DFT results

Crystal & Symmetry & Case & Functional & Remark & Result \\
\hline
Ag$_{3}$Sn & P6$_{3}$/mmc, #194 & +1.6% biaxial strain in the (10-10) plane, other dimensions held & DFT-r2SCAN & - & mean distance to the nearest neighbour 2.980 Å; shortest distance from Sn to its first shell of neighbours 3.016 Å; longest distance from Sn to its first shell of neighbours 3.067 Å \\
Rb2MnBr4 & Fmmm & +2% uniaxial strain along [001], other dimensions held & DFT-r2SCAN & - & mean distance to the nearest neighbour 2.922 Å; shortest distance from Br to its first shell of neighbours 2.666 Å; longest distance from Br to its first shell of neighbours 2.701 Å \\
ZnTe & P4$_{2}$/mnm, #136 & +1.5% shear strain between [110] and [001] & DFT-HSE06 & - & mean distance to the nearest neighbour 2.636 Å; shortest distance from Te to its first shell of neighbours 2.633 Å; longest distance from Te to its first shell of neighbours 2.694 Å \\
MgZnV$_{2}$O$_{6}$ & Amm2, #38 & spins up-up-down & DFT-PBEsol & - & mean distance to the nearest neighbour 1.819 Å \\
TiMnCoGa & F-43m & -2.4% biaxial strain in the (001) plane, other dimensions held & DFT-PBEsol & - & mean distance to the nearest neighbour 2.463 Å; shortest distance from Mn to its first shell of neighbours 2.463 Å; longest distance from Mn to its first shell of neighbours 2.463 Å \\
C$_{14}$H$_{18}$Cu$_{2}$Cl$_{4}$N$_{2}$ & C2/m, #12 & on the lattice of C14H18Au2Cl4N2 & HSE06+D3 & - & mean distance to the nearest neighbour 1.281 Å; mean distance from the Cu site to its first shell of neighbours 2.088 Å \\
KAg$_{2}$AsCl$_{6}$ & R3, #146 & on the lattice of KAg2SbCl6 & DFT-PBEsol & - & mean distance to the nearest neighbour 2.527 Å; mean distance from the As site to its 6 nearest neighbours 2.544 Å \\
V$_{3}$Mn$_{2}$ReCo$_{3}$Pt$_{3}$ & P$\bar{1}$, #2 & +1.5% biaxial strain in the (100) plane, other dimensions held & DFT-PBEsol & doubtful & mean distance to the nearest neighbour 2.580 Å; shortest distance from Co to its first shell of neighbours 2.569 Å; longest distance from Co to its first shell of neighbours 2.660 Å \\